| formula | symmetry | system | theory | result |
|---|---|---|---|---|
| Ni3Sn | P63/mmc | -1.2% uniaxial strain along [1-100] | MACE-MPA-0 (machine-learned potential) | energy relative to the unstrained structure 1.029 meV per atom; longitudinal stress in uniaxial tension (+) or compression (−) -2.139 GPa |
| InGa3P3Sb | R3m | +1% biaxial strain in the (0001) plane | GFN1-xTB (tight binding) | energy relative to the unstrained structure 2.007 meV per atom; average in-plane normal stress (+ tensile, − compressive) 1.290 GPa |